DFT results

compound; space group; system; functional; remark; result
Tl2HfSe3; P21/m; 2D form, layer number N = 1; optB88-vdW; -; E_vac − E_VBM 4.3 eV
ordered Sn0.5Ge6.5C; Cm; As on the Ge site (site 1 of 13), 1 out of 39; r2SCAN meta-GGA; -; DOS near EF (about ±0.4 eV) 0.172 states/eV per atom
ScTe; P4/nmm; (110)-oriented surface, 5.6 Å thick film; BEEF-vdW; -; vacuum work function 3.9 eV
In2Se; P-3m1; (10-10)-oriented surface, 10.5 Å thick film; DFT-LDA; -; vacuum work function 3.7 eV
MgHg2Zn2Se5; I-4m2; Cu on the Zn site, 1 out of 10; r2SCAN+rVV10; doubtful: it includes the strain energy of another functional's geometry; substitutional energy 1.7 eV
Zr3VN4; R-3m; Bi substituting for V, 1 in 4; PET-OMat-S (machine-learned potential); -; substitutional energy 5.9 eV
Hf3CSb; Cmcm; (100) surface, 5.2 Å film; HSE06 hybrid DFT; -; DOS near EF (about ±0.2 eV) 0.602 states/eV per atom
Cu2HgSnTe4; Fmm2; -; PET-MAD-S 1.6+D3(BJ) (machine-learned potential); -; atomic volume 30 Å^3/atom
GdAl2Si2; P-3m1; Y on the Gd site, 1 out of 6; HSE06 hybrid DFT; -; substitutional energy -0.1 eV
AuCuSn2; P-3m1; -; PET-OMAD-S (machine-learned potential); -; "single-crystal elastic constant C44 34.77 GPa; polycrystalline Poisson's ratio ν (Hill average) 0.348; polycrystalline longitudinal sound velocity 3.454 km/s; aggregate shear-wave velocity VS 1.669 km/s; ΘD (elastic) 204.6 K"
Nb8Ru; -; (101)-cut slab, around 9 Å thick, {310} surface in the parent cubic setting, substitutional Ta on the outermost Nb sites; HSEsol; doubtful: this k-mesh is coarse for a metal; vacuum work function 3.9 eV
Sc2Se3; Fddd; (001) surface, 17.1 Å film; r2SCAN meta-GGA; -; EA 4.3 eV